r²SCAN run on Mg3ZnO4 [R-3m, No. 166] finished: gap slope with pressure = 42.7 meV/GPa, calculated gap slope with log volume = -7.38 eV, calculated least direct gap slope with log volume = -7.37 eV, hydrostatic bulk modulus = 173 GPa
r2SCAN+rVV10 run on C7H5ClN2O2 [P-1, No. 2] finished: gap slope with pressure = -53.9 meV/GPa, calculated gap slope with log volume = 0.55 eV, calculated least direct gap slope with log volume = 0.52 eV, hydrostatic bulk modulus = 10.2 GPa